When MgBe3Te4 in #121 is calculated with HSE06, the p-type Fermi surface complexity factor calculated with the HSE06 hybrid functional is 0.9, the hole mass mh along the lowest-mass direction with the HSE06 hybrid functional is 0.52 m_e, the largest eigenvalue of the HSE06 hole effective mass tensor is 0.56 m_e, the smallest HSE06 direct gap between the top two valence bands near the band edge is 0.04 eV, the assured hole complexity factor calculated with the HSE06 hybrid functional is 0.9 and the assured HSE06 hole DOS effective mass is 0.50 m_e.

We ran HSE06 on InAlP2 in P-4m2 and found that its p-type Fermi surface complexity factor calculated with the HSE06 hybrid functional is 1.2, its hole mass mh along the lowest-mass direction with the HSE06 hybrid functional is 0.48 m_e, its largest eigenvalue of the HSE06 hole effective mass tensor is 0.58 m_e, its smallest HSE06 direct gap between the top two valence bands near the band edge is 0.05 eV, its assured hole complexity factor calculated with the HSE06 hybrid functional is 1.2 and its assured HSE06 hole DOS effective mass is 0.59 m_e.

When Ag2MgSiSe3S in Cm is calculated with HSE06, the p-type Fermi surface complexity factor calculated with the HSE06 hybrid functional is 1.9, the hole mass mh along the lowest-mass direction with the HSE06 hybrid functional is 0.46 m_e, the largest eigenvalue of the HSE06 hole effective mass tensor is 5.56 m_e, the smallest HSE06 direct gap between the top two valence bands near the band edge is 0.13 eV, the assured hole complexity factor calculated with the HSE06 hybrid functional is 1.7 and the assured HSE06 hole DOS effective mass is 1.39 m_e.

We ran HSE06 on TlGeF3 in #160 and found that its p-type Fermi surface complexity factor calculated with the HSE06 hybrid functional is 2.4, its hole mass mh along the lowest-mass direction with the HSE06 hybrid functional is 1.93 m_e, its largest eigenvalue of the HSE06 hole effective mass tensor is 2.20 m_e, its smallest HSE06 direct gap between the top two valence bands near the band edge is 2.98 eV, its assured hole complexity factor calculated with the HSE06 hybrid functional is 2.2 and its assured HSE06 hole DOS effective mass is 3.15 m_e.

When chalcopyrite MgSiAs2 in I-42d is calculated with HSE06, the p-type Fermi surface complexity factor calculated with the HSE06 hybrid functional is 0.9, the hole mass mh along the lowest-mass direction with the HSE06 hybrid functional is 0.24 m_e, the largest eigenvalue of the HSE06 hole effective mass tensor is 0.52 m_e, the smallest HSE06 direct gap between the top two valence bands near the band edge is 0.20 eV, the assured hole complexity factor calculated with the HSE06 hybrid functional is 0.9 and the assured HSE06 hole DOS effective mass is 0.36 m_e.

When GaSiHS in #62 is calculated with HSE06, the p-type Fermi surface complexity factor calculated with the HSE06 hybrid functional is 1.3, the hole mass mh along the lowest-mass direction with the HSE06 hybrid functional is 0.39 m_e, the largest eigenvalue of the HSE06 hole effective mass tensor is 1.28 m_e, the smallest HSE06 direct gap between the top two valence bands near the band edge is 0.15 eV, the assured hole complexity factor calculated with the HSE06 hybrid functional is 1.3 and the assured HSE06 hole DOS effective mass is 0.85 m_e.

When Be2AlCN in P63/mmc is calculated with HSE06, the p-type Fermi surface complexity factor calculated with the HSE06 hybrid functional is 1.3, the hole mass mh along the lowest-mass direction with the HSE06 hybrid functional is 0.21 m_e, the largest eigenvalue of the HSE06 hole effective mass tensor is 0.91 m_e, the smallest HSE06 direct gap between the top two valence bands near the band edge is 0.10 eV, the assured hole complexity factor calculated with the HSE06 hybrid functional is 1.3 and the assured HSE06 hole DOS effective mass is 0.52 m_e.

When Tl3SbS3 in R3m is calculated with HSE06, the p-type Fermi surface complexity factor calculated with the HSE06 hybrid functional is 3.8, the hole mass mh along the lowest-mass direction with the HSE06 hybrid functional is 0.57 m_e, the largest eigenvalue of the HSE06 hole effective mass tensor is 0.63 m_e, the smallest HSE06 direct gap between the top two valence bands near the band edge is 0.18 eV, the assured hole complexity factor calculated with the HSE06 hybrid functional is 3.8 and the assured HSE06 hole DOS effective mass is 1.44 m_e.

We ran HSE06 on Mg4ZrN4 in P-1 and found that its p-type Fermi surface complexity factor calculated with the HSE06 hybrid functional is 2.0, its hole mass mh along the lowest-mass direction with the HSE06 hybrid functional is 1.62 m_e, its largest eigenvalue of the HSE06 hole effective mass tensor is 6.25 m_e, its smallest HSE06 direct gap between the top two valence bands near the band edge is 0.15 eV, its assured hole complexity factor calculated with the HSE06 hybrid functional is 2.0 and its assured HSE06 hole DOS effective mass is 3.59 m_e.

When magnesium germanium diarsenide (MgGeAs2) in #122 is calculated with HSE06, the p-type Fermi surface complexity factor calculated with the HSE06 hybrid functional is 0.9, the hole mass mh along the lowest-mass direction with the HSE06 hybrid functional is 0.21 m_e, the largest eigenvalue of the HSE06 hole effective mass tensor is 0.49 m_e, the smallest HSE06 direct gap between the top two valence bands near the band edge is 0.11 eV, the assured hole complexity factor calculated with the HSE06 hybrid functional is 0.9 and the assured HSE06 hole DOS effective mass is 0.32 m_e.

When PoO2 in Fm-3m is calculated with HSE06, the p-type Fermi surface complexity factor calculated with the HSE06 hybrid functional is 3.9, the hole mass mh along the lowest-mass direction with the HSE06 hybrid functional is 1.07 m_e, the largest eigenvalue of the HSE06 hole effective mass tensor is 1.07 m_e, the smallest HSE06 direct gap between the top two valence bands near the band edge is 2.62 eV, the assured hole complexity factor calculated with the HSE06 hybrid functional is 3.9 and the assured HSE06 hole DOS effective mass is 2.63 m_e.

We ran HSE06 on CaMgSbCl in #166 and found that its p-type Fermi surface complexity factor calculated with the HSE06 hybrid functional is 2.3, its hole mass mh along the lowest-mass direction with the HSE06 hybrid functional is 0.32 m_e, its largest eigenvalue of the HSE06 hole effective mass tensor is 37.66 m_e, its smallest HSE06 direct gap between the top two valence bands near the band edge is 0.29 eV, its assured hole complexity factor calculated with the HSE06 hybrid functional is 2.3 and its assured HSE06 hole DOS effective mass is 0.81 m_e.

When TlGeCl3 in #19 is calculated with HSE06, the p-type Fermi surface complexity factor calculated with the HSE06 hybrid functional is 1.3, the hole mass mh along the lowest-mass direction with the HSE06 hybrid functional is 0.76 m_e, the largest eigenvalue of the HSE06 hole effective mass tensor is 3.94 m_e, the smallest HSE06 direct gap between the top two valence bands near the band edge is 0.14 eV, the assured hole complexity factor calculated with the HSE06 hybrid functional is 1.3 and the assured HSE06 hole DOS effective mass is 1.62 m_e.

When SrMgSbCl in #166 is calculated with HSE06, the p-type Fermi surface complexity factor calculated with the HSE06 hybrid functional is 2.6, the hole mass mh along the lowest-mass direction with the HSE06 hybrid functional is 0.34 m_e, the smallest HSE06 direct gap between the top two valence bands near the band edge is 0.27 eV, the assured hole complexity factor calculated with the HSE06 hybrid functional is 2.6 and the assured HSE06 hole DOS effective mass is 0.95 m_e.

When CdZn2BeTe4 in #121 is calculated with HSE06, the p-type Fermi surface complexity factor calculated with the HSE06 hybrid functional is 1.6, the hole mass mh along the lowest-mass direction with the HSE06 hybrid functional is 0.46 m_e, the largest eigenvalue of the HSE06 hole effective mass tensor is 0.46 m_e, the smallest HSE06 direct gap between the top two valence bands near the band edge is 0.02 eV, the assured hole complexity factor calculated with the HSE06 hybrid functional is 1.6 and the assured HSE06 hole DOS effective mass is 0.62 m_e.

We ran HSE06 on Ca2SbI in #166 and found that its p-type Fermi surface complexity factor calculated with the HSE06 hybrid functional is 1.0, its hole mass mh along the lowest-mass direction with the HSE06 hybrid functional is 0.46 m_e, its largest eigenvalue of the HSE06 hole effective mass tensor is 1.76 m_e, its smallest HSE06 direct gap between the top two valence bands near the band edge is 0.29 eV, its assured hole complexity factor calculated with the HSE06 hybrid functional is 1.0 and its assured HSE06 hole DOS effective mass is 0.61 m_e.

When wurtzite aluminium arsenide in #186 is calculated with HSE06, the p-type Fermi surface complexity factor calculated with the HSE06 hybrid functional is 0.8, the hole mass mh along the lowest-mass direction with the HSE06 hybrid functional is 0.55 m_e, the largest eigenvalue of the HSE06 hole effective mass tensor is 1.03 m_e, the smallest HSE06 direct gap between the top two valence bands near the band edge is 0.06 eV, the assured hole complexity factor calculated with the HSE06 hybrid functional is 0.8 and the assured HSE06 hole DOS effective mass is 0.57 m_e.

When SrBe2P2 in #139 is calculated with HSE06, the p-type Fermi surface complexity factor calculated with the HSE06 hybrid functional is 2.1, the hole mass mh along the lowest-mass direction with the HSE06 hybrid functional is 0.31 m_e, the largest eigenvalue of the HSE06 hole effective mass tensor is 1.68 m_e, the smallest HSE06 direct gap between the top two valence bands near the band edge is 0.05 eV, the assured hole complexity factor calculated with the HSE06 hybrid functional is 2.1 and the assured HSE06 hole DOS effective mass is 0.70 m_e.

When Zn2BeS3 in #36 is calculated with HSE06, the p-type Fermi surface complexity factor calculated with the HSE06 hybrid functional is 1.5, the hole mass mh along the lowest-mass direction with the HSE06 hybrid functional is 0.34 m_e, the largest eigenvalue of the HSE06 hole effective mass tensor is 2.22 m_e, the smallest HSE06 direct gap between the top two valence bands near the band edge is 0.15 eV, the assured hole complexity factor calculated with the HSE06 hybrid functional is 1.5 and the assured HSE06 hole DOS effective mass is 0.99 m_e.

When chalcopyrite copper aluminium ditelluride is calculated with HSE06, the p-type Fermi surface complexity factor calculated with the HSE06 hybrid functional is 1.0, the hole mass mh along the lowest-mass direction with the HSE06 hybrid functional is 0.44 m_e, the largest eigenvalue of the HSE06 hole effective mass tensor is 0.56 m_e, the smallest HSE06 direct gap between the top two valence bands near the band edge is 0.02 eV, the assured hole complexity factor calculated with the HSE06 hybrid functional is 1.0 and the assured HSE06 hole DOS effective mass is 0.50 m_e.

When BeHfN2 in #156 is calculated with HSE06, the p-type Fermi surface complexity factor calculated with the HSE06 hybrid functional is 1.1, the hole mass mh along the lowest-mass direction with the HSE06 hybrid functional is 0.44 m_e, the largest eigenvalue of the HSE06 hole effective mass tensor is 1.35 m_e, the smallest HSE06 direct gap between the top two valence bands near the band edge is 0.08 eV, the assured hole complexity factor calculated with the HSE06 hybrid functional is 1.1 and the assured HSE06 hole DOS effective mass is 0.60 m_e.

We ran HSE06 on hexaindium heptasulfide (In6S7) in #11 and found that its p-type Fermi surface complexity factor calculated with the HSE06 hybrid functional is 1.0, its hole mass mh along the lowest-mass direction with the HSE06 hybrid functional is 0.35 m_e, its largest eigenvalue of the HSE06 hole effective mass tensor is 0.90 m_e, its smallest HSE06 direct gap between the top two valence bands near the band edge is 0.50 eV, its assured hole complexity factor calculated with the HSE06 hybrid functional is 1.0 and its assured HSE06 hole DOS effective mass is 0.52 m_e.

We ran HSE06 on RaH2 in #225 and found that its p-type Fermi surface complexity factor calculated with the HSE06 hybrid functional is 0.9, its hole mass mh along the lowest-mass direction with the HSE06 hybrid functional is 0.56 m_e, its largest eigenvalue of the HSE06 hole effective mass tensor is 0.56 m_e, its assured hole complexity factor calculated with the HSE06 hybrid functional is 0.9 and its assured HSE06 hole DOS effective mass is 0.54 m_e.

We ran HSE06 on cubic antiperovskite Mg3SbN and found that its p-type Fermi surface complexity factor calculated with the HSE06 hybrid functional is 2.1, its hole mass mh along the lowest-mass direction with the HSE06 hybrid functional is 0.34 m_e, its largest eigenvalue of the HSE06 hole effective mass tensor is 0.34 m_e, its smallest HSE06 direct gap between the top two valence bands near the band edge is 0.00 eV, its assured hole complexity factor calculated with the HSE06 hybrid functional is 2.1 and its assured HSE06 hole DOS effective mass is 0.56 m_e.